Computed values

GGA-PBEsol gives PtNiGeSi in Pmc2₁, orthorhombic a longest Si–neighbour distance in the first coordination sphere of 2.472 Å. GGA-PBEsol gives GeSi₂O₆ in C2, monoclinic (-1.2% uniaxial strain along [001]) a longest Si–neighbour distance in the first coordination sphere of 1.631 Å and an average strain perpendicular to the loading direction of 0.273 %. GGA-PBEsol gives LuScSi₂O₇ in C2, monoclinic (+0.8% biaxial strain in the (010) plane) a longest Si–neighbour distance in the first coordination sphere of 1.644 Å and an ε_zz (z normal to the (010) plane) of -0.853 %. GGA-PBEsol predicts that TiSi in Cmmm, orthorhombic has a longest Si–neighbour distance in the first coordination sphere of 2.792 Å. r²SCAN gives Mg2CdIn2SiO8 in Cm (-0.8% biaxial strain in the (001) plane) a longest Si–neighbour distance in the first coordination sphere of 1.791 Å and an ε_zz (z normal to the (001) plane) of 0.983 %. GGA-PBE predicts that HgSiO3 in C2/m (at 6 GPa) has a longest Si–neighbour distance in the first coordination sphere of 1.871 Å and a ΔV/V_0 of -6.278 %. GGA-PBEsol predicts that C54 TiSi2 in Fddd (+0.75% uniaxial strain along [010]) has a longest Si–neighbour distance in the first coordination sphere of 2.772 Å and an average strain perpendicular to the loading direction of -0.048 %. GGA-PBEsol gives CoPtSi₂ in Pmc2₁, orthorhombic (+0.75% biaxial strain in the (001) plane) a longest Si–neighbour distance in the first coordination sphere of 2.724 Å and an ε_zz (z normal to the (001) plane) of -0.592 %. GGA-PBE predicts that B31 NiSi (+2% biaxial strain in the (001) plane) has a longest Si–neighbour distance in the first coordination sphere of 2.722 Å and an ε_zz (z normal to the (001) plane) of -1.769 %. GGA-PBE predicts that TiVGe₂Si₂ in F222, orthorhombic (+0.8% uniaxial strain along [100]) has a longest Si–neighbour distance in the first coordination sphere of 2.831 Å and an average strain perpendicular to the loading direction of -0.125 %. GGA-PBEsol gives FeNiSi₂ in Pmn2₁, orthorhombic (-3% biaxial strain in the (001) plane) a longest Si–neighbour distance in the first coordination sphere of 2.516 Å and an ε_zz (z normal to the (001) plane) of 2.667 %. GGA-PBEsol gives orthorhombic PtSi in Pnma (+1% uniaxial strain along [100]) a longest Si–neighbour distance in the first coordination sphere of 2.868 Å and an average strain perpendicular to the loading direction of -0.309 %. GGA-PBE gives ordered Ge₀.₁₈₇₅Si₀.₈₁₂₅ in Cm, monoclinic (+2% uniaxial strain along [100]) a longest Si–neighbour distance in the first coordination sphere of 2.454 Å and an average strain perpendicular to the loading direction of -0.325 %. GGA-PBEsol predicts that NbTi3Si2Ge2 in Pmmm has a longest Si–neighbour distance in the first coordination sphere of 2.928 Å. GGA-PBE predicts that ordered Ge₀.₇₅Si₀.₂₅O₂ in C2, monoclinic (+1.6% biaxial strain in the (010) plane) has a longest Si–neighbour distance in the first coordination sphere of 1.637 Å and an ε_zz (z normal to the (010) plane) of -0.769 %. GGA-PBEsol predicts that SnSiO4 in P21/c (-1% uniaxial strain along [100]) has a longest Si–neighbour distance in the first coordination sphere of 1.880 Å and an average strain perpendicular to the loading direction of 0.272 %. GGA-PBEsol gives TiPtSi in Pnma, orthorhombic (-1% biaxial strain in the (010) plane) a longest Si–neighbour distance in the first coordination sphere of 2.753 Å and an ε_zz (z normal to the (010) plane) of 0.977 %. GGA-PBE predicts that ordered Mo₅Ge₁.₅Si₁.₅ in Fmm2, orthorhombic has a longest Si–neighbour distance in the first coordination sphere of 2.824 Å. GGA-PBE predicts that PbSiGe₆ in Amm2, orthorhombic (-0.8% uniaxial strain along [010]) has a longest Si–neighbour distance in the first coordination sphere of 2.524 Å and an average strain perpendicular to the loading direction of 0.175 %. GGA-PBEsol gives GeSi₂ in Imm2, orthorhombic (-0.8% biaxial strain in the (001) plane) a longest Si–neighbour distance in the first coordination sphere of 2.392 Å and an ε_zz (z normal to the (001) plane) of 0.621 %. GGA-PBE predicts that ordered Sn₀.₁Si₀.₄Ge₀.₅ in Cm, monoclinic (+4.5% uniaxial strain along [001]) has a longest Si–neighbour distance in the first coordination sphere of 2.519 Å and an average strain perpendicular to the loading direction of -0.587 %. GGA-PBEsol predicts that W3MoSi8 in C2/m (-1.5% uniaxial strain along [010]) has a longest Si–neighbour distance in the first coordination sphere of 2.624 Å and an average strain perpendicular to the loading direction of 0.300 %. GGA-PBEsol predicts that ordered Ge₀.₅Si₂.₅N₄ in Pm, monoclinic (+0.8% biaxial strain in the (001) plane) has a longest Si–neighbour distance in the first coordination sphere of 1.766 Å and an ε_zz (z normal to the (001) plane) of -0.605 %. r²SCAN gives Ti₂PtPdSi₂ in Pmn2₁, orthorhombic (+1% biaxial strain in the (100) plane) a longest Si–neighbour distance in the first coordination sphere of 2.771 Å and an ε_zz (z normal to the (100) plane) of -0.958 %.